Calculated properties

Task: estimate the RPBE//r2SCAN+rVV10 result for the reaction HF(g) → F(surface) + 1/2 H2(g) on initially clean Cu(110) after adsorption of 2.8 F atoms per nm² (0.72 nm² slab cell) (remark: r2SCAN+rVV10 missed its lab check).
Answer: mean ΔE$_{rxn}$ from zero up to this coverage -0.17 eV

Q: What does r2SCAN give for a Ga atom (bonded to 4 O; 3.84 Å from the defect) at an O vacancy holding one H (charge +1; as H on metal; the missing O was bonded to 1 Ga and 2 Zn; nearest metals Ga at 1.9 Å, Zn at 2.0 Å, Zn at 2.6 Å, Zn at 2.8 Å and Zn at 2.9 Å) in amorphous Ga-Zn oxide (Ga:Zn = 1:5) (remark: not checked against measurements; a learned potential made the glass; includes a lasting rearrangement of the glass; without the cell's charged background, about 0.2 eV higher per unit of positive charge; with the core hole its sign may differ)?
A: The Ga 1s binding energy shift in the initial-state approximation, relative to the Ga mean in the pristine film is -0.39 eV and the initial-state contribution to the Ga 1s binding energy shift, referenced to the same atom with no defect present is 0.04 eV.

Task: estimate the r2SCAN result for H trapped at a vacancy of Al in Al1 N1 Ti2 (space group P6$_{3}$/mmc, hexagonal) (H coordinated by 3 Ti, vacancy formation energy included, H referenced to H$_{2}$ gas and removed Al to elemental Al) (remark: not checked against measurements).
Answer: solution energy without ZPE correction 2.13 eV and dissolution energy including zero-point vibrational energy 2.21 eV

Task: estimate the r2SCAN+rVV10 result for Hf$_{0.5}$Zr$_{0.5}$O$_{2}$ in the tetragonal P42/nmc structure with Gd replacing 6.25% of the cations, charge-balanced by vacancies on 1.56% of the O sites (Hf$_{15}$Zr$_{15}$Gd$_{2}$O$_{63}$ SQS supercell, one configuration, matched to the polar phase's (001) plane at -1% biaxial strain, own lowest-energy orientation) (remark: the tetragonal cell is distorted, and is tetragonal only on average).
Answer: effective coordination number of O 3.3 and average length of bonds to O 2.148 Å

Task: estimate the r2SCAN-D4/SMD//B3LYP-D4 result for Sn-N scission by HF$_{2}$⁻ at an oxidized Sn nitride surface (aqueous, cluster model Sn(OH)$_{3}$-NHSn(OH)$_{3}$) (explicit solvation by 3 further H2O, 1 mol dm⁻³ etchant, mechanism in which the metal first coordinates the new ligand) (remark: this method missed its lab check; the change with temperature is unreliable; the metal has fewer neighbors than in many solids, so may react far more easily than its film; the metal may hold too few waters; ωB97M-V's barriers on metals are below measured ones; forms with a further bridge, which can be much lower, were left out).
Answer: decadic logarithm of the Eyring–Polanyi rate per bond in s⁻¹ at 80 °C with etchant at 1 mol dm⁻³ 3.9

Task: estimate the ωB97M-V//PBE0-D3(BJ) result for the gas-phase reaction SiMe3(OMe) → SiMe3 + OMe (remark: not checked against measurements).
Answer: BDE at 298 K 492.1 kJ/mol, G(products) − G(reactants) at 298 K and 1 bar 443 kJ/mol, G(products) − G(reactants) at 500 K and 1 bar 408 kJ/mol and G(products) − G(reactants) at 700 K and 1 bar 373 kJ/mol

Q: What does detailed balance with unit sticking on RPBE//rev-vdW-DF2 give for I2 on tetragonal MoSi$_{2}$(112) with Si termination (remark: the same calculation in rev-vdW-DF2 missed its lab check on binding energies)?
A: The base-10 logarithm of the desorption rate constant in s⁻¹ at 200 °C is 7.6, the base-10 logarithm of the desorption rate constant in s⁻¹ at 300 °C is 8.9 and the base-10 logarithm of the desorption rate constant in s⁻¹ at 400 °C is 9.8.

Q: What does LC-ωPBE-D3(BJ)/SMD//B3LYP-D4 with no outer waters give for the aqueous conversion of [Ni(SO4)(OH)(H2O)4]⁻ (octahedral, triplet, ligand bound by 1 sulfuryl O) to [Ni(SO4)(OH)(H2O)3]⁻ (square pyramidal, triplet, ligand bound by 1 sulfuryl O) (balanced by liquid water; ligand, in any protonation state: sulfate) (remark: not checked against measurements)?
A: The standard Gibbs energy change at 25 °C is 1.2 kJ/mol.

Task: estimate the PBEsol ΔSCF on r2SCAN+rVV10 geometries result for an F atom (in F3Si; bonded to Si; one of 2 alike) of reacted SiF4 (split into F3Si (on Hf and O) and F (on Hf)) on pristine monoclinic HfO$_{2}$($\bar{1}$11) (areal coverage of 0.76 per square nanometer) (remark: not checked against measurements; other products may be lower).
Answer: F 1s binding energy shift relative to F bonded to Si in gas-phase SiF$_{4}$ -1.88 eV

Task: estimate the r2SCAN on r2SCAN+rVV10 geometries result for a surface Al atom (bonded to 3 O, and to C and Zn of the adsorbate; 0.3 Å above the adsorbate-free surface's top heavy atom) beside intact adsorbed ZnEt2 on bare α-Al2O3(0001) (coverage 0.73 per nm²) (remark: at best metastable, as a reacted form is lower).
Answer: Q$_{Bader}$ of Al (ground state) 2.46 e and final-state Bader charge of Al, including the core-hole charge 2.85 e

Q: What does ωB97M-V without VV10//ωB97X-D3(BJ) give for gaseous InH3(AsH3) (name: (arsine)trihydridoindium)?
A: The electric dipole moment is 3.44 D.

Q: What does scalar-relativistic PBE0 give for a pair of neutral F and Mn atoms in vacuum (lowest state found, head-on (180° c.m. scattering), c.m. energies) (remark: not checked against measurements)?
A: The classical turning point at 1000 eV is 0.3897 Å and the classical turning point at 3000 eV is 0.2424 Å.